crystal	symmetry	functional	result	measured
cubic ScNi4Sb	F-43m	r²SCAN	reflectance (450 nm) 64 %; reflectance (550 nm) 63 %; reflectance (633 nm) 60 %; reflectance (650 nm) 59 %	-
rhombohedral Y4Ru2Au	R-3m	r²SCAN	volume 23.0 Å³ per atom	-
monoclinic Ag2ICl6	C2/c	r2SCAN+rVV10	states at the Fermi level per eV per atom of its element (Ag 4d) 0.62; states at the Fermi level per eV per atom of its element (I 5p) 0.073; states at the Fermi level per eV per atom of its element (Cl 3p) 0.32	-
tetragonal Mg4ScS5	I4/mmm	r²SCAN	mean Bader charge (Mg) 1.71 e; mean Bader charge (Sc) 1.64 e; mean Bader charge (S) -1.70 e	-
tetragonal HfRh4	I4/m	r²SCAN	interband ε2 (0.5 eV) 115; interband ε2 (0.75 eV) 99; interband ε2 (1 eV) 67; interband ε2 (1.25 eV) 55; interband ε2 (1.5 eV) 60; interband ε2 (2 eV) 42	-
triclinic NaPuSn2Cl8	P-1	r2SCAN+U	electrons per atom (filled shells, Pu 6d) 1.7; electrons per atom (filled shells, Pu 5f) 5.2; band centre from the valence band top (filled shells, Pu 5f) -0.56 eV; electrons per atom (filled shells, Sn 5s) 1.9; band centre from the valence band top (filled shells, Sn 5s) -4.58 eV; electrons per atom (filled shells, Sn 5p) 1.3	-
monoclinic BaAlF5	C2/c	r²SCAN	distance to the next valence band 0.00 eV	-
rhombohedral AgAlO2	R3m	HSE	calculated least direct gap 3.21 eV; calculated band gap with spin-orbit coupling 2.53 eV	AgAlO2 (β, cristobalite type): band gap = 2.83 eV
tetragonal Ta8Nb	I4/mmm	r²SCAN	states at Fermi level with spin-orbit coupling 1.32 per eV per atom; cohesive energy with spin-orbit coupling 7.39 eV/atom	-
monoclinic C16H14N2OS2	C2	r2SCAN+rVV10	electron mass (at 6° from the normal to the ab plane) 5.4 m_e; electron mass (at 6° from a) 22 m_e; electron mass (along b) 42 m_e	-
tetragonal YW2Si2	I4/mmm	r²SCAN	resistivity times mean free path along worst axis 15.1 ×10⁻¹⁶ Ω m²	-
orthorhombic La2Ni4In5	Fmmm	r²SCAN	states at the Fermi level per eV per atom of its element (La 5d) 0.69; states at the Fermi level per eV per atom of its element (La 4f) 0.098; states at the Fermi level per eV per atom of its element (Ni 3d) 0.67; states at the Fermi level per eV per atom of its element (In 5s) 0.048; states at the Fermi level per eV per atom of its element (In 5p) 0.44	-
tetragonal Y2Zr2GaSb	I4mm	r²SCAN	unscreened plasma energy of free electrons 2.86 eV; least unscreened plasma energy over polarisations 2.36 eV; lowest plasmon 14.94 eV; sunlight absorbed by an opaque piece 49 %; daylight through a 10 nm film 34 %; width of hyperbolic range 0.00 eV	-
tetragonal Ca4AuIn3	P4/mmm	r²SCAN	bulk modulus 42 GPa	-
orthorhombic YMgPd2In4	Amm2	r²SCAN	field gradient Vzz (Y) 7.60 ×10²¹ V/m²; field gradient's asymmetry (Y) 0.78; field gradient Vzz (Mg) -1.09 ×10²¹ V/m²; field gradient's asymmetry (Mg) 0.75; quadrupole coupling size (Mg) 5.24 MHz; highest NQR line (Mg) 1.44 MHz	-
Ra2EuBiO6	R-3	r²SCAN	field gradient Vzz (O) 8.31 ×10²¹ V/m²; field gradient's asymmetry (O) 0.03; quadrupole coupling size (O) 5.14 MHz; highest NQR line (O) 1.54 MHz	-
Zr4Fe3Rh	Pmmm	r²SCAN	mean Bader basin volume (Zr) 14.4 Å³; mean Bader basin volume (Fe) 18.3 Å³; mean Bader basin volume (Rh) 22.2 Å³	-
triclinic C18H22Br4Hg2S2	P-1	r2SCAN+rVV10	elastic constant (C44) 4.2 GPa; elastic constant (C55) 6.7 GPa; elastic constant (C66) 6.2 GPa; elastic constant (C14) 3.6 GPa; elastic constant (C15) 2.6 GPa; elastic constant (C16) -1.7 GPa	-
Rb2NaHgF6	I4/mmm	r2SCAN shifted to the HSE06 gap	refractive index at 589 nm (across c) 1.43; refractive index at 589 nm (along c) 1.12	-
orthorhombic Zn2VO4(OH)	Pnma	r²SCAN	electrons per atom (filled shells, Zn 3d) 9.9; band centre from the valence band top (filled shells, Zn 3d) -4.37 eV; electrons per atom (filled shells, V 3d) 2.9; band centre from the valence band top (filled shells, V 3d) -3.44 eV; electrons per atom (filled shells, O 2p) 5.0; band centre from the valence band top (filled shells, O 2p) -2.87 eV	-
monoclinic K3DyY2S6	C2/m	r2SCAN+rVV10	nearest neighbours (Dy–S) 2.75 Å; nearest neighbours (Y–S) 2.76 Å; nearest neighbours (K–S) 3.16 Å	-
C4HN5	P21/c	r2SCAN with spin–orbit coupling	r2SCAN gap with the coupling 4.20 eV	-
monoclinic Na3PaSn2S6	C2/m	r²SCAN	volume 23.8 Å³ per atom	-
MgPtAu	Cmcm	r²SCAN	formation energy -0.57 eV per atom	-